Computed values

bare Mo(110), surface Mo atom (bonded to 10 Mo, and to F of the adsorbate; level with the adsorbate-free surface's top heavy atom; one of 8 alike) beside the adsorbed product of the step WF5* → WF4* + F* (earlier: WF6 dissociates at its bond to F), coverage 0.89 per nm² by PBEsol ΔSCF on r²SCAN+rVV10 geometries (remark: its lab check passed, but had no case like this; the product may have lower forms) => core-level Mo 3d5/2 binding energy (from the Fermi level, calibrated to one measured line) 227.86 eV, core-level Mo 3d5/2 binding-energy shift (relative to the substrate's own line) -0.04 eV